a 5-atom Cu cluster on θ-TaN(0001), with a full layer of NH in the places of the next N (lowest form found, unreacted with the surface) was studied in r2SCAN+rVV10 (remark: this method missed its lab check; rests on an intact structure that is metastable against reacting with the surface; the program warned about an electronic state; the slab's magnetism may be an artefact; an idealized termination), where its fragmentation energy into adsorbed clusters of 3 and 2 atoms equals 1.07 eV.